Calculated properties

With ωB97M-V//ωB97X-D3(BJ), we obtain for gas-phase ligand exchange between CuI and Zn(C<sub>2</sub>H<sub>5</sub>)<sub>2</sub> to form Cu(C<sub>2</sub>H<sub>5</sub>) and Zn(C<sub>2</sub>H<sub>5</sub>)I (remark: not checked against measurements) a reaction enthalpy at 298 K of 9.4 kJ/mol, a Gibbs energy of reaction at 100 °C and 1 bar of 6.6 kJ/mol, a Gibbs energy of reaction at 200 °C and 1 bar of 5.6 kJ/mol, a Gibbs energy of reaction at 300 °C and 1 bar of 4.7 kJ/mol and a Gibbs energy of reaction at 400 °C and 1 bar of 3.7 kJ/mol.